Calculated properties

DD-PBE0 on HSE06 geometries run on diamond cubic elemental silicon, C–Zn defect pair (CSi–ZnSi), charge 0, spin 1, about C3v symmetry, nucleus: Si with 4 Si at 2.35 to 2.37 Å, 3.86 Å from the atom with the most spin, mean of 6 alike (remark: the isotropic part lacks core polarization) finished: ²⁹Si isotropic hyperfine coupling constant = -6.07 MHz, anisotropic HF interaction constant b for ²⁹Si (defined by A∥ = a + 2b) = -2.39 MHz